With HSE06 on r2SCAN geometries, we obtain for AlN (P63mc) with Te on 6.25% of the N sites (3.0×10²¹ cm⁻³) (periodic array of neutral dopants, at the undoped r2SCAN lattice, no spin-orbit coupling) (remark: not checked against measurements; the structure may be peculiar to so small a cell) a calculated mean energy of the lowest majority-channel dopant-induced gap band relative to the valence-band maximum of 0.21 eV, a calculated minimum energy of the lowest spin-majority impurity band in the band gap, measured from the valence band maximum of -0.08 eV, a calculated upper edge of the lowest majority-spin in-gap impurity band above the VBM of 1.40 eV, an occupation of the lowest in-gap majority-spin impurity band of 100 %, a Te site-projected fraction of the lowest majority-channel impurity band in the gap of 45 % and a Te-neighbor share of the lowest majority-spin in-gap impurity band of 8 %.
With rev-vdW-DF2, we obtain for the transition state for diffusion of O into the stepped Ir(211) surface (the most weakly bound atom of an adsorbed layer of 5.5 O atoms/nm² (4 per cell), with the others left on the surface, between its most stable site up to 2.15 Å deep and that 2.15 to 4.3 Å deep) a lower of the two O vibrational frequencies perpendicular to the path (host atoms fixed) of 512 1/cm and a higher of the two O vibrational frequencies perpendicular to the path (host atoms fixed) of 672 1/cm.
With DD-r2SCAN, we obtain for interstitial H in cubic Sc2O3 (Ia-3) (net spin 1 μB at charge 0 and 0 μB at charge -1) (remark: one charge is never the lowest (negative U)) a total mass-weighted distortion ΔQ (0/-1) of 2.44 amu^½ Å and a largest shift in atomic position between the relaxed 0 and -1 charge states of 0.16 Å.
Calculations on a surface Hf atom (bonded to 5 O and F, and to Cl of the adsorbate; 3.3 Å below the adsorbate-free surface's top heavy atom) beside intact adsorbed AlMe2Cl on a-HfO2 (6.7 F/nm²) (at a coverage of 0.84/nm²) with HSE06 ΔSCF on r2SCAN+rVV10 geometries (remark: its lab check passed, but had no case like this; one small patch, and a learned potential made the glass; the surface is metastable, as it has a lower form; less sure for a transition metal in a compound) yield a Hf 4f7/2 relative binding energy (substrate line set to zero) of 0.86 eV.
Calculations on Cl on As's site in Al8SbAs7 (F-43m) (an ordered alloy, on the 24g site with 4 Al neighbours at a mean 2.47 Å) with r2SCAN yield a d_min(Cl–Al), q = +2 of 2.44 Å, a displacement of Cl from the lattice site in charge state +2 of 0.29 Å, a d_min(Cl–Al), q = 0 of 2.36 Å and a displacement of Cl from the lattice site in charge state 0 of 0.98 Å.
Calculations on Sr on La's site next to Y on La's site in hexagonal La2O3 (P-3m1) (charge -1) with r2SCAN (remark: such values missed their lab check) yield an initial-state shift in O 1s core-electron binding energy (ΔCEBE) from its perfect-crystal value, for a single atom 4.5 Å from the defect center of -0.19 eV.
Calculations on a single Ag adatom at an A step (with a square microfacet) of Ti(0001) with PBEsol yield a nearest-neighbour distance to Ti at the foot of the step of 2.74 Å and a Hirshfeld local magnetic moment magnitude at the bottom of the step of 0.02 Bohr magnetons.
Calculations on a surface Al atom (bonded to 9 Al, and to N of the adsorbate; 0.2 Å above the adsorbate-free surface's top heavy atom; one of 2 alike) beside the adsorbed product of the step N2H4 → NH2* + NH2* (N2H4 dissociates at its N-N bond) on adsorbate-free Al (111) facet (at a coverage of 0.91/nm²) with r2SCAN+rVV10 (remark: the product may have lower forms) yield a shortest Al–Al bond length of 2.79 Å, a longest Al-Al bond distance of 2.97 Å and a distance from surface Al to the bonded N atom of the adsorbate of 1.99 Å.
Calculations on H2O + Ga(OH)2(NHGaF(OH)(H2O))(H2O) → Ga(OH)2(NH2)(H2O) + GaF(OH)2(H2O) in aqueous solution (1 molar in pure water, molecules treated as undissociated, explicit solvent omitted) with r2SCAN-D4/SMD//B3LYP-D4 (remark: checked against only a few measurements) yield a ΔG_rxn at 25 °C of -1.8 kJ mol⁻¹.
With PBE0-D3(BJ)/SMD//B3LYP-D4, we obtain for acidic B–O hydrolysis by H3O⁺(aq) in borosilicate glass modeled as the B(OH)2–OSi(OH)3 cluster (explicit solvation by 6 further H2O, 1 mol dm⁻³ etchant, associative mechanism as an alternative to the lowest route found) (remark: this method missed its lab check; probably too high, as the hydronium must stay beside the bond) a free energy of activation ΔG_act (25 °C, max. rise from reactants or any prior minimum) of 51.9 kJ mol⁻¹.
With PBEsol ΔSCF on HSE06 geometries, we obtain for a Si atom (bonded to 1 O at 1.68 Å and 3 Si at 2.36 to 2.38 Å; 1.9 Å from the defect's centre; 2.6 Å into the Si from the interface) at a regular Si-Si bond with added Cl (charge 0; spin moment 1 μB; 1.0 Å into the Si from the interface) in a stack of SiO2 on Si(001) (model 2) (remark: atoms' shifts narrowly missed their lab check; one small model of the interface; the named bond stays whole, and another breaks; the frozen core made Si's shifts 12% too large in test molecules) an initial-state term of ΔEB(Si 2p) relative to the same atom in the defect-free model of -0.04 eV and a core-hole screening contribution to the Si 2p shift with respect to the same atom in the absence of the defect of 0.09 eV.
Calculations on an extra Rh atom in amorphous Nb2O5 (charge 0, mean over cells) with PBEsol on r2SCAN geometries (remark: not checked against measurements; a learned potential made the glass) yield an Em (10 Å, from lowest-energy site) of 1.17 eV.
With r2SCAN+rVV10//rev-vdW-DF2, we obtain for the surface step ZrHBr3* + H* → ZrBr3* + H2* on the Al-terminated (110) surface of D0_23 ZrAl3 (remark: the same calculation in rev-vdW-DF2 missed its lab check; only an estimate, as no saddle converged) a transition-state energy relative to the separately adsorbed reactants of 1.57 eV.
Calculations on a freestanding 1.06 nm thick membrane with (110) surface orientation, made of OsAl (Pm-3m, no. 221) (conduction along [1-10] at 300 K, 5 atomic planes thick) with r2SCAN (remark: not checked against measurements) yield a Sharvin conductance per width GSh/W at a Fermi-level offset of -0.2 eV of 13.5 G₀/nm, a Sharvin conductance per width GSh/W at a Fermi-level offset of -0.1 eV of 13.8 G₀/nm, a Sharvin conductance per width GSh/W at a Fermi-level offset of +0.1 eV of 11.8 G₀/nm and a Sharvin conductance per width GSh/W at a Fermi-level offset of +0.2 eV of 11.3 G₀/nm.
Calculations on an O atom (neighbours Ga at 1.88 Å (which has 4 O), In at 2.09 Å (5 O), In at 2.15 Å (5 O); 2.45 Å from the defect) at an O vacancy holding one H (charge +1; as H on metal; the missing O was bonded to 3 In and 1 Ga; nearest metals Ga at 1.8 Å, In at 2.2 Å, In at 2.3 Å, In at 2.8 Å and Ga at 3.4 Å) in amorphous In-Ga oxide (In:Ga = 3:1) with HSE06 on r2SCAN geometries (remark: such values missed their lab check; a learned potential made the glass) yield a C_Q (e²qQ/h) of ¹⁷O of 6.01 MHz and a quadrupolar asymmetry of 0.38.
Calculations on the isolated Cr adatom on Ag(111) at an A step (square microfacet) with transition-state theory on r2SCAN+rVV10 (remark: this method missed its lab check on barriers) yield a k_edge per path for hopping along the step foot (T = 25 °C) of 1.7e+08 s⁻¹, a k_edge per path for hopping along the step foot (T = 100 °C) of 1.2e+09 s⁻¹, a k_edge per path for hopping along the step foot (T = 250 °C) of 1.2e+10 s⁻¹ and a k_edge per path for hopping along the step foot (T = 400 °C) of 4.1e+10 s⁻¹.
Calculations on an O atom (bonded to 1 In and 2 Ga at 1.81 to 2.20 Å) in amorphous In-Ga-Zn oxide (In:Ga:Zn = 2:3:1) (defect-free, quenched sample 4) with r2SCAN (remark: such values missed their lab check; a learned potential made the glass) yield a C_Q (e²qQ/h) of ¹⁷O of 5.48 MHz and a quadrupolar asymmetry of 0.34.
Calculations on amorphous silicon oxycarbide with 9% C and no H with r2SCAN on r2SCAN+rVV10 cells (remark: the glass is a bond-switching model) yield a static dielectric constant of 4.67 and an electronic dielectric constant of 2.57.
With HSE06, we obtain for the Sc–O complex (Sc_Si–O_C) in 4H-SiC (4H polytype, charge 0, spin 1/2, on the hexagonal site of C and the quasi-cubic site of Si, about C1 symmetry, nucleus: Si with 4 C at 1.87 to 1.89 Å, 2.92 Å from the atom with the most spin) (remark: the isotropic part lacks core polarization) a ²⁹Si A-tensor principal component of least magnitude of -44.7 MHz, a middle principal silicon-29 HFC value by magnitude of -45.9 MHz and a largest-magnitude principal value of the ²⁹Si hyperfine tensor of -55.3 MHz.
Calculations on a regular Al-O bond near the interface of amorphous Al2O3 on amorphous SiO2 (0.6 Å into the amorphous Al2O3 from interface 1, total charge 0, reaction: among the atoms of Al-O + HF, a step that breaks Al-O, Al-O, Al-F and O-H and forms Al-F, Al-F, O-H and O-H) with r2SCAN+rVV10 (remark: one path at one site in one model; not checked against measurements) yield an energy change from the isolated neutral site and gaseous HF to the initial state of -1.42 eV and a final-state energy relative to the isolated neutral site and gas-phase HF of -0.95 eV.
Calculations on a Ga atom (bonded to 4 O; to 5 O without the defect; 2.03 Å from the defect) at an O vacancy (charge +2; the missing O was bonded to 2 In and 2 Ga; nearest metals Ga at 2.0 Å, Ga at 2.1 Å, In at 2.4 Å, In at 2.5 Å and Ga at 3.2 Å) in amorphous In-Ga oxide (In:Ga = 1:1) with HSE06 on r2SCAN geometries (remark: such values missed their lab check; a learned potential made the glass) yield a ⁷¹Ga quadrupolar coupling constant C_Q of -20.4 MHz.
Calculations on a C atom (in C6H18N3Si; bonded to 3 H and N; C-N 1.45 Å) of reacted SiH(NMe2)3 (split into C6H18N3Si (on Pt) and H (on Pt)) on adsorbate-free Pt (111) facet (at a coverage of 0.94/nm²) with r2SCAN ΔSCF on r2SCAN+rVV10 geometries (remark: not checked against measurements; other products may be lower; the hole is probably overscreened in this small cell) yield a ΔBE(C 1s) vs. C bonded to 3 H and N in SiH(NMe2)3(g) (adsorbate-free surface work function added) of 0.04 eV and a final-state (screening) part of the C 1s shift (relative to C bonded to 3 H and N in gaseous SiH(NMe2)3, after adding the adsorbate-free surface's work function) of -1.69 eV.
With HSE06 on r2SCAN geometries, we obtain for a metal with a share of the trapped electrons at interstitial H (charge -1; with two electrons trapped on metals) in amorphous oxide with a metal composition of In:Ga:Zn = 1:1:4 (remark: such values missed their lab check, which had only other elements; a learned potential made the glass; some sites may ionize in a larger cell; some sites aren't minima in HSE06; some sites include a lasting rearrangement of the glass; most sites are probably less stable than at charge +1) an absolute value of C_Q(¹¹⁵In), averaged over 26 In-occupied sites of 318 MHz, an unsigned quadrupolar coupling C_Q of the ¹¹⁵In nucleus, lowest value among 26 sites where the species is In of 174 MHz, a largest absolute ¹¹⁵In quadrupole coupling constant C_Q among 26 sites where the atom is In of 525 MHz, a ¹¹⁵In NQCC (C_Q) magnitude scatter (1σ, N = 26 In sites) of 100 MHz, an average absolute ¹¹⁵In quadrupole coupling constant C_Q for the 12 sites where In is bonded to 3 O of 326 MHz and an average absolute ¹¹⁵In quadrupole coupling constant C_Q for the 10 sites where In is bonded to 4 O of 296 MHz.
Calculations on N on O's site in amorphous InGaZnO4 (at an O site originally bonded to Ga at 1.88 Å, Ga at 1.96 Å, Zn at 2.08 Å, In at 2.28 Å, Fermi level at the conduction band minimum, against ½N2 and ½O2) with HISS (remark: a learned potential made the glass; not checked against measurements, and a related check on crystals missed; one site in one model; includes a lasting rearrangement of the glass) yield a formation energy in charge state +1 of 5.83 eV.